When NaMnAs [P4/nmm] (double counting: following, kelvin: 600) is calculated with PBEsol+DMFT at 600 K, the relative DMFT spectral weight of the magnetic ions at the poorer gap edge (taken as 0 for no gap or a gap set by a wide band) is 27 %.
When Rb2CrSe2 [Ibam] (double counting: following, kelvin: 600) is calculated with PBEsol+DMFT at 600 K, the relative DMFT spectral weight of the magnetic ions at the poorer gap edge (taken as 0 for no gap or a gap set by a wide band) is 0.0 %.